Computed values

According to hybrid DFT (HSE06), tetragonal ordered In0.4Al0.6As (I-4m2) (under 3 GPa) has a length of lattice vector a of 4.078 Å, a unit-cell parameter c of 28.87 Å, a mass density of 4.740 g/cm3, an average nearest-neighbor distance ⟨dNN⟩ of 2.470 Å, a minimum distance from As to its nearest neighbors of 2.440 Å and a longest center-to-vertex distance in the As coordination polyhedron of 2.584 Å. At the r2SCAN+D3(BJ) level, villiaumite (sodium fluoride) shows a calculated lowest direct band-gap energy E_dir of 7.324 eV. Measurements on NaF (Fm-3m) find a band gap of 11.6 eV (NaCl structure). At the MACE-MPA-0 (machine-learned potential) level, monoclinic Bi2TlAg3O6 (C2/m) shows a ΔHf of -0.82 eV per atom. At the DD-r2SCANH level, AlSe2 (P-1) shows a calculated band-gap energy of 2.36 eV. According to DFT (PBEsol), tetragonal GaZn2SrSi (I4mm) has a ΔHf of -0.38 eV per atom. At the r2SCAN+D3(BJ)-ATM level, thortveitite (scandium disilicate) (C2/m) ((100) biaxial strain, ε = +1.5%) shows a softest optical mode frequency at q = 0 (negative if unstable) of 140.2 cm⁻¹, a one-third of the trace of the high-frequency dielectric tensor of 3.330 and a mean long-wavelength refractive index of 1.825. Experiment gives unstrained Sc2Si2O7 (C2/m) a refractive index of 1.785 (at 589 nm, middle principal value). According to DFT (LDA), orthorhombic Cu2GeS2Se (Imm2) ((001) biaxial strain, ε = +1%) has an electronic DOS in a window of about ±0.2 eV centered on the Fermi energy of 0.058 states/eV per atom, a strain energy of 1.144 meV atom⁻¹ and a mean in-plane stress (negative in compression) of 0.946 GPa. At the HSE12s level, trigonal HfCu2As2 (P-3m1) shows an atomic volume of 17.3 Å^3/atom. According to DFT (LDA), monoclinic ordered CuGaSe1.5Te0.5 (C2) (shear strain of +3.6% between the [100] and [010] directions) (remark: doubtful: the gap is so narrow that the bands may be crossed or inverted) has a calculated band-gap energy of 0.04 eV. According to PET-OMat-S (machine-learned potential), tetragonal PtIr (P4/nmm) has a ΔHf of 0.01 eV per atom. According to PET-OMAD-S (machine-learned potential), cubic dititanium carbide has an atomic volume of 13.0 Å^3/atom. At the DFT (r2SCAN) level, triclinic ordered Mg0.2Zn0.8Te0.6Se0.4 (P1) shows a static dielectric constant ε0 of 9.7. According to DFT (r2SCAN), Hg3Zn2Se5 (R3m) has a length of lattice vector a of 4.208 Å, a unit-cell parameter c of 52.25 Å, a mass density of 7.009 g/cm3 and an average nearest-neighbor distance ⟨dNN⟩ of 2.552 Å. According to DFT (PBEsol), monoclinic ordered Mg0.25Zn0.5Cd0.25Te (Pm) has a harmonic mean of the directional hole effective masses of 0.233 m_0, a Voigt–Reuss–Hill shear modulus of 17.01 GPa, a Young's modulus (Voigt–Reuss–Hill average) of 45.11 GPa, a highest Γ-point phonon frequency of the simulation cell of 265.2 cm⁻¹, a MgZn3Te4–MgCd3Te4 mixing energy (Amm2 endmembers as reference) of 8.786 meV atom⁻¹ and a Hill-averaged Poisson ratio of 0.326. At the DFT (PBEsol) level, tetragonal AuLaN (P4/nmm) shows a bulk modulus K of 126 GPa. At the SevenNet-l3i5+D3(BJ) (machine-learned potential) level, rhombohedral ordered ZnHf0.5Ti0.5O3 (R3) shows a ΔHf of -2.53 eV per atom. According to vdW-DF3-opt1, GaBiS3 (P21/m) (remark: doubtful: it relaxed to a cell whose proportions differ from the given one's by over 8%) has a calculated band-gap energy of 0.57 eV. According to r2SCAN+D3(BJ), Zn4In3HgAl4 (I4mm) has a ΔHf of 0.07 eV per atom. At the WC level, orthorhombic WTa2Ge6 (C222) shows an electronic DOS in a window of about ±0.2 eV centered on the Fermi energy of 0.291 states/eV per atom. According to MACE-MPA-0 (machine-learned potential), Be2Hg2ZnS5 (I-4m2) has a stiffness matrix element C44 of 36.19 GPa, a Hill-averaged Poisson ratio of 0.310, an isotropic aggregate VP of 4.424 km s⁻¹, a shear sound speed (polycrystalline) of 2.322 km s⁻¹ and a Debye temperature derived from elastic moduli of 285.0 K. According to hybrid DFT (HSE06), orthorhombic TiPb2Se2S2 (Fmm2) has a calculated lowest direct band-gap energy E_dir of 2.185 eV and a harmonic mean of the directional hole effective masses of 0.365 m_0. At the DFT (r2SCAN) level, trigonal InKSe2 (P-3m1) shows a static dielectric constant ε0 of 13.5. According to PET-OMat-S (machine-learned potential), trigonal Fe2SrSb2 (P-3m1) has a Voigt–Reuss–Hill shear modulus of 8.55 GPa, a Young's modulus (Voigt–Reuss–Hill average) of 24.18 GPa, a stiffness matrix element C11 of 55.10 GPa, a stiffness matrix element C12 of 38.30 GPa, a stiffness matrix element C13 of 42.10 GPa and a stiffness matrix element C33 of 82.40 GPa. According to DFT (PBEsol), rhombohedral Bi2HfBa (R-3m) ((0001) biaxial strain, ε = -2%) has an electronic DOS in a window of about ±0.2 eV centered on the Fermi energy of 0.254 states/eV per atom, a mean Fermi velocity ⟨vF⟩ of 6.291 10⁵ m/s, a strain energy of 5.340 meV atom⁻¹ and a mean in-plane stress (negative in compression) of -1.324 GPa.